DFT results

AlSi2O5F in P-1 was studied in r2SCAN+rVV10, where its formation energy from the elements equals -3.24 eV atom⁻¹.
Within PBEsol, Cs3Sc8Th3Se16 in R-3m is found to have a formation energy from the elements of -1.66 eV atom⁻¹.